DFT results

Compound & Space group & System & Theory & Remark & Result \\
\hline
Mo(110), with half a layer of O in threefold hollows (2×1) & - & C atom (in C2H5O; bonded to 2 H, O and C) of reacted SiMe3(OEt) (split into C3H9Si (on O) and C2H5O (on Mo)), coverage 0.89 per nm² & r2SCAN ΔSCF on r2SCAN+rVV10 geometries & not checked against measurements; other products may be lower & core-level C 1s binding-energy shift (relative to C bonded to 2 H, O and C in gaseous SiMe3(OEt), after adding the adsorbate-free surface's work function) -0.72 eV; initial-state part of the C 1s shift (relative to C bonded to 2 H, O and C in gaseous SiMe3(OEt), after adding the adsorbate-free surface's work function) 1.52 eV; final-state (screening) part of the C 1s shift (relative to C bonded to 2 H, O and C in gaseous SiMe3(OEt), after adding the adsorbate-free surface's work function) -2.24 eV \\
p(2×2) asymmetric-dimer reconstruction of clean Si(100) & - & C atom (bonded to 3 H and N; C-N 1.48 Å; one of 5 alike) of intact adsorbed HfCp(NMe2)3, coverage 0.85 per nm² & PBEsol ΔSCF on r2SCAN+rVV10 geometries & not checked against measurements; partly dissociated, with a bond stretched by over 18% & carbon 1s binding energy relative to that of C bonded to 3 H and one N in cyclopentadienyl tris(dimethylamino)hafnium vapour 0.27 eV \\
clean Rh(111) & - & C atom (bonded to 3 H and C; one of 2 alike) of intact adsorbed AlMe2(OiPr), coverage 1.01 per nm² & r2SCAN ΔSCF on r2SCAN+rVV10 geometries & not checked against measurements; partly dissociated, with a bond stretched by over 18%; at best metastable, as a reacted form is lower & core-level C 1s binding-energy shift (relative to C bonded to 3 H and C in gaseous AlMe2(OiPr), after adding the adsorbate-free surface's work function) -0.85 eV; initial-state part of the C 1s shift (relative to C bonded to 3 H and C in gaseous AlMe2(OiPr), after adding the adsorbate-free surface's work function) 1.17 eV; final-state (screening) part of the C 1s shift (relative to C bonded to 3 H and C in gaseous AlMe2(OiPr), after adding the adsorbate-free surface's work function) -2.02 eV \\
O-precovered Ru(0001) (0.25 ML, hcp sites, 2×2) & - & C atom (bonded to 3 H and N; C-N 1.46 Å; one of 4 alike) of intact adsorbed ZrCp(NMe2)3, coverage 0.99 per nm² & r2SCAN ΔSCF on r2SCAN+rVV10 geometries & not checked against measurements & ΔBE(C 1s) vs. C bonded to 3 H and N in CpZr(NMe2)3(g), after adding the work function Φ of the adsorbate-free surface -0.34 eV; initial-state part of the C 1s shift (relative to C bonded to 3 H and N in gaseous ZrCp(NMe2)3, after adding the adsorbate-free surface's work function) 1.30 eV; final-state (screening) part of the C 1s shift (relative to C bonded to 3 H and N in gaseous ZrCp(NMe2)3, after adding the adsorbate-free surface's work function) -1.64 eV \\
clean W(110) & - & C atom (bonded to 3 H and C, and to W of the surface; one of 2 alike) of intact adsorbed acetylacetone (enol), coverage 0.88 per nm² & RPBE ΔSCF on r2SCAN+rVV10 geometries & not checked against measurements & core-level C 1s binding-energy shift (relative to C bonded to 3 H and C in gaseous Hacac, 1.50 Å from its heavy neighbour, after adding the adsorbate-free surface's work function) -1.14 eV \\
hydroxyl-covered (0001) face of alpha-Al$_2$O$_3$ bearing 15.3 bridged OH groups per square nanometre & - & C atom (in C2H5Zn; bonded to 2 H, C and Zn) of the adsorbed product of the step O-H* + ZnEt2 → O-ZnEt* + C2H6, coverage 0.73 per nm² & HSE06 ΔSCF on r2SCAN+rVV10 geometries & not checked against measurements; the product may have lower forms & core-level C 1s binding-energy shift (relative to C bonded to 2 H, C and Zn in gaseous ZnEt2) -1.53 eV \\
hydroxylated monoclinic HfO2(-111), with 2.3 terminal OH and 2.3 bridging OH per nm² & - & C atom (bonded to 3 H and Hf) of intact adsorbed Hf(MeCp)2Me(OMe), coverage 0.76 per nm² & PBEsol ΔSCF on r2SCAN+rVV10 geometries & not checked against measurements & core-level C 1s binding-energy shift (relative to C bonded to 3 H and Hf in gaseous Hf(MeCp)2Me(OMe)) -0.57 eV \\
dehydrated a-SiO$_2$ (strained, exposed Si sites, 1.4 free OH nm⁻²) & - & C atom (bonded to 3 H and C; C-C 1.48 Å) of intact adsorbed acetone, coverage 0.69 per nm² & HSE06 ΔSCF on r2SCAN+rVV10 geometries & not checked against measurements; one small patch, and a learned potential made the glass; the surface is metastable, as it has a lower form; at best metastable, as a reacted form is lower; less sure, as electrons probably drifted into a level that the hole pulls down & core-level C 1s binding-energy shift (relative to C bonded to 3 H and C in gaseous acetone) 1.49 eV \\
hydroxylated monoclinic ZrO$_2$ (-111) facet with 4.5 μ-OH groups per nm² & - & C atom (bonded to 3 H and Si; one of 6 alike) of intact adsorbed SiMe3(NHSiMe3), coverage 0.75 per nm² & r2SCAN ΔSCF on r2SCAN+rVV10 geometries & not checked against measurements; a bond of the surface opens & core-level C 1s binding-energy shift (relative to C bonded to 3 H and Si in gaseous SiMe3(NHSiMe3)) -0.41 eV; initial-state part of the C 1s shift (relative to C bonded to 3 H and Si in gaseous SiMe3(NHSiMe3)) 0.50 eV; final-state (screening) part of the C 1s shift (relative to C bonded to 3 H and Si in gaseous SiMe3(NHSiMe3)) -0.91 eV \\
amorphous Si3N4 with 4.3 NH2 and 4.3 NH per nm² & - & C atom (bonded to H, 2 C and Mg; one of 6 alike) of intact adsorbed MgCp2, coverage 0.86 per nm² & PBEsol ΔSCF on r2SCAN+rVV10 geometries & not checked against measurements; one small patch, and a learned potential made the glass; the surface is metastable, as it has a lower form; partly dissociated, with a bond stretched by over 18% & C 1s binding energy minus that of C bonded to H, 2 C and Mg in gaseous MgCp2 -2.38 eV \\
model 3 of SiO$_2$ on polar 4H-SiC surfaces & - & C atom (bonded to 4 Si at 1.88 to 2.02 Å; 2.0 Å from the defect's centre; 1.2 Å into the 4H-SiC from the interface at the Si face (0001) of 4H-SiC) at a Si dangling bond (backed by three C) (charge -1; 0.4 Å into the 4H-SiC from the interface at the Si face (0001) of 4H-SiC) in a stack & HSE06 ΔSCF & atoms' shifts narrowly missed their lab check; one small model of the interface & C 1s XPS peak shift toward higher binding energy relative to the mean line inside defect-free 4H-SiC -0.57 eV \\
diamond-cubic Ge & Fd-3m & As on Ge's site next to C on Ge's site, at the measured lattice, charge -1, atom: C with 3 Ge at 1.95 to 1.96 Å, part of the defect & r2SCAN ΔSCF & such values missed their lab check; one k-point can split like atoms by about 0.3 eV & C 1s core-level binding energy shift relative to substitutional C on the Ge site in charge state 0 -1.86 eV; initial-state C 1s binding-energy shift with respect to the C_Ge defect with charge 0 -1.70 eV; C 1s XPS shift due to final-state effects (referenced to carbon substituting for germanium in the 0 charge state) -0.16 eV \\
adsorbate-free CoSi$_2$(111) cut to expose an intact Si-Co-Si sandwich layer & - & C atom (in C2H5; bonded to 3 H and C) of reacted ZnEt2 (split into C2H5Zn (on Co and Si) and C2H5 (on Si)), coverage 0.91 per nm² & RPBE ΔSCF on r2SCAN+rVV10 geometries & not checked against measurements; other products may be lower & binding-energy shift of the C 1s XPS peak, vacuum-referenced by adding the adsorbate-free surface's work function, relative to C attached to 3 H and one C in gas-phase ZnEt2 -1.36 eV \\
bare a-InGaZnO$_4$ surface & - & C atom (bonded to H, 2 C and Hf; one of 5 alike) of intact adsorbed HfCp(NMe2)3, coverage 0.86 per nm² & PBEsol ΔSCF on r2SCAN+rVV10 geometries & not checked against measurements; one small patch, and a learned potential made the glass & C 1s BE shift from gas-phase CpHf(NMe2)3 (reference atom: C bonded to H, 2 C and Hf) 0.77 eV \\
clean (010)-oriented NiSi surface (Pnma convention, b shorter than a and c) & - & C atom (bonded to H and 2 C, and to Si of the surface; one of 3 alike) of intact adsorbed aniline, coverage 0.89 per nm² & r2SCAN ΔSCF on r2SCAN+rVV10 geometries & not checked against measurements; the thin slab distorts; the surface is metastable, as it has a lower form & C 1s core-level shift relative to C bonded to H and 2 C in gas-phase aniline (heavy-atom neighbors at 1.39 and 1.40 Å), with the work function of the adsorbate-free surface added -0.33 eV; initial-state part of the C 1s shift (relative to C bonded to H and 2 C in gaseous aniline, 1.39 and 1.40 Å from its heavy neighbours, after adding the adsorbate-free surface's work function) 1.95 eV; final-state (screening) part of the C 1s shift (relative to C bonded to H and 2 C in gaseous aniline, 1.39 and 1.40 Å from its heavy neighbours, after adding the adsorbate-free surface's work function) -2.28 eV \\
clean Co(0001) & - & C atom (in C6H6N; bonded to H and 2 C, and to Co of the surface; one of 2 alike) of the adsorbed product of the step aniline → NHPh* + H* (aniline dissociates at a bond to H), coverage 1.19 per nm² & RPBE ΔSCF on r2SCAN+rVV10 geometries & not checked against measurements; the product may have lower forms & C 1s core-level shift relative to C bonded to H and 2 C in gas-phase aniline (heavy-atom neighbors at 1.39 and 1.40 Å), with the work function of the adsorbate-free surface added -0.66 eV \\
pristine AlN (10-10) facet & - & C atom (bonded to 3 H and N; C-N 1.50 Å; one of 4 alike) of intact adsorbed SiH(NMe2)3, coverage 1.08 per nm² & HSE06 ΔSCF on r2SCAN+rVV10 geometries & not checked against measurements; at best metastable, as a reacted form is lower & C 1s core-level shift (CLS) referenced to C with 3 H and one N as bonded neighbors in the free tris(dimethylamino)silane (3DMAS) molecule 0.33 eV \\
pristine RuAl (110) facet & - & C atom (in C11H22HfN3; bonded to H and 2 C, and to Ru of the surface; one of 2 alike) of reacted HfCp(NMe2)3 (split into C11H22HfN3 (on Al and Ru) and H (on Ru)), coverage 1.00 per nm² & RPBE ΔSCF on r2SCAN+rVV10 geometries & not checked against measurements; other products may be lower & core-level C 1s binding-energy shift (relative to C bonded to H, 2 C and Hf in gaseous HfCp(NMe2)3, after adding the adsorbate-free surface's work function) -1.29 eV \\
bare β-Ga2O3(010) & - & C atom (in C5H7O2; bonded to 3 H and C; one of 2 alike) of reacted acetylacetone (enol) (split into C5H7O2 (on Ga) and H (on O)), coverage 0.73 per nm² & r2SCAN ΔSCF on r2SCAN+rVV10 geometries & not checked against measurements; the surface is metastable, as it has a lower form; other products may be lower & C 1s core-level shift (CLS) referenced to the C atom bonded to 3 H and one C, 1.50 Å from the adjacent heavy atom, in an isolated acetylacetone molecule 0.20 eV; initial-state part of the C 1s shift (relative to C bonded to 3 H and C in gaseous Hacac, 1.50 Å from its heavy neighbour) 1.31 eV; final-state (screening) part of the C 1s shift (relative to C bonded to 3 H and C in gaseous Hacac, 1.50 Å from its heavy neighbour) -1.11 eV \\
hydroxylated cubic bixbyite In$_2$O$_3$(111) (3.4 bridging OH/nm²) & - & C atom (in C3H9Si; bonded to 3 H and Si; one of 3 alike) of the adsorbed product of the step O-H* + SiMe3(NMe2) → O-SiMe3* + HNMe2, coverage 0.56 per nm² & r2SCAN ΔSCF on r2SCAN+rVV10 geometries & not checked against measurements; the product may have lower forms & C 1s BE shift referenced to C attached to 3 H and one Si in TMSDMA vapor -1.20 eV; initial-state component of the C 1s chemical shift with respect to C with one Si and 3 H neighbours in N,N-dimethyltrimethylsilylamine vapour -0.05 eV; final-state (relaxation) part of the C 1s binding-energy shift vs C bound to 3 H and one Si in gaseous (dimethylamino)trimethylsilane -1.15 eV \\
bare NiAl(110) & - & C atom (bonded to 3 H and C) of intact adsorbed EtOH, coverage 1.08 per nm² & PBEsol ΔSCF on r2SCAN+rVV10 geometries & not checked against measurements; the hole is probably overscreened in this small cell & core-level C 1s binding-energy shift (relative to C bonded to 3 H and C in gaseous EtOH, after adding the adsorbate-free surface's work function) -0.42 eV \\
hydroxylated wurtzite ZnO(0001), with 5.6 bridging OH per nm² & - & C atom (in C2H5O3Zn; bonded to 2 H, C and Zn) of the adsorbed product of the step O-ZnEt* + O3 → O-Zn(CH2CH2-OOOH)* (earlier: ZnEt2 binds at O-H and loses Et as C2H6), coverage 0.92 per nm² & HSE06 ΔSCF on r2SCAN+rVV10 geometries & not checked against measurements; the slab has an unscreened polarization field; the product may have lower forms & core-level C 1s binding-energy shift (relative to C bonded to 2 H, C and Zn in gaseous ZnEt2) -2.09 eV \\